Ti2SnN3Br (space group P4/mmm)
functional: DFT (PBEsol)
lowest q = 0 optical phonon frequency ν_opt (minus sign if imaginary): 73.50 cm⁻¹